First-principles data

Formula & System & Theory & Remark & Screening function φ(0.6 Å) & Screening function φ(0.7 Å) & Screening function φ(0.8 Å) \\
\hline
hydrogen–oxygen neutral-atom pair in isolation & interaction energy as a fraction of the bare internuclear repulsion, lowest state identified & scalar-relativistic r²SCAN & not checked against measurements & 0.0239 & -0.00638 & -0.0249 \\